First-principles data

Formula & Case & Method & Smallest Sn-Ir spacing around the Sn solute [Å] & Smallest Sn-Al spacing around the Sn solute [Å] & q_Bader of the Sn solute [e] & V_Vor(Sn solute) [Å³] \\
\hline
Sn substituting for Al at the Σ3 (111)[1-10] symmetric tilt grain boundary in IrAl with the CsCl structure & most stable site, one solute atom per 0.62 nm² & DFT (r2SCAN) & 2.79 & 3.18 & 0.89 & 18.2 \\